Simulation summary

r²SCAN run on ZnTe (space group F-43m) doped with 5.6×10²⁰ cm⁻³ As occupying 3.12% of the Te sublattice, periodic dopant array, charge state q = 0, cell fixed to the undoped r2SCAN+rVV10 lattice, no SOC (remark: the same calculation in HSE06 missed its lab check) finished: rise of the absorption edge = 0.227 eV, optical effective mass of the holes = 0.530 m_e, unscreened plasma energy = 1.20 eV
r²SCAN run on tungsten-doped GeO2 in the rutile (P42/mnm) structure (W on 4.17% of Ge sites, 1.5×10²¹ W atoms per cm³), neutral dopants in periodic images, cell of undoped host at r2SCAN, D2h, no SOC (remark: the same calculation in HSE06 missed its lab check; another form is close in energy, and other methods may prefer it; dopant states pin the Fermi level, so the carrier count is an estimate) finished: rise of the absorption edge (undoped host with as many electrons in rigid bands) = 0.230 eV, optical effective mass (undoped host with as many electrons in rigid bands) = 0.289 m_e, unscreened plasma energy (undoped host with as many electrons in rigid bands) = 0.534 eV
HSE06 on r²SCAN geometries run on F-43m phase of GaSb with Sn-for-Ga substitution at 6.25% of the Ga positions (doping level 1.1×10²¹ cm⁻³), periodic dopant array, charge state q = 0, cell fixed to the undoped r2SCAN+rVV10 lattice, no SOC (remark: this method missed its lab check; the sampled k-points may miss some valleys) finished: rise of the absorption edge (undoped host with as many electrons in jellium) = 0.650 eV, optical effective mass (undoped host with as many electrons in jellium) = 0.201 m_e, unscreened plasma energy (undoped host with as many electrons in jellium) = 2.75 eV
r²SCAN run on CdTe (space group F-43m) doped with 4.5×10²⁰ cm⁻³ Al occupying 3.12% of the Cd sublattice, periodic dopant array, charge state q = 0, cell fixed to the undoped r2SCAN+rVV10 lattice, no SOC (remark: the same calculation in HSE06 missed its lab check; the sampled k-points may miss some valleys) finished: rise of the absorption edge (undoped host with as many electrons in jellium) = 1.101 eV, optical effective mass (undoped host with as many electrons in jellium) = 0.360 m_e, unscreened plasma energy (undoped host with as many electrons in jellium) = 1.32 eV